{"formula": "ordered In0.5Al0.5Sb", "sg": "R3m", "case": "+1% biaxial strain in the (0001) plane", "xc": "rev-vdW-DF2", "volume per atom [Å³ per atom]": 33.7}
{"formula": "Au2Co7", "sg": "P-31m", "xc": "r²SCAN", "volume per atom [Å³ per atom]": 12.7}